DFT results

[N12] rhombohedral YAlCO(11-20) (No. 166), film 6.9 angstroms in thickness: E_vac − E_VBM = 3.16 eV